Computed values

monoclinic Ga$_4$SrO$_7$ (C2/c), Ti-for-Ga substitution (Ti$_{Ga}$) (site 1 of 2), sublattice concentration 1/8 / DFT-LDA (remark: doubtful: the moment doesn't fit the electron count, so bands are partly filled on this k-mesh) / net spin magnetisation per cell: 0.735 Bohr magnetons / maximum local spin moment: 0.554 Bohr magnetons
tetragonal SnGaCu$_2$La (1 0 0) surface (P4/nmm), d$_{slab}$ = 8.7 Å / r²SCAN / average DOS within approximately ±0.2 eV of the Fermi level: 0.661 states/eV per atom
monoclinic HfCu$_2$S$_3$ (0 1 0) surface (P2$_1$/m), d$_{slab}$ = 3.6 Å / optB88-vdW / electron affinity χ: 4.39 eV
trigonal dimagnesium silicate (P$\bar{3}$m1), Ta-for-Mg substitution (Ta$_{Mg}$) (site 1 of 2), sublattice concentration 1/8 / r2SCAN+SOC / net spin magnetisation per cell: 2.969 Bohr magnetons / maximum local spin moment: 1.986 Bohr magnetons / magnitude of the largest atomic orbital magnetic moment: 0.231 Bohr magnetons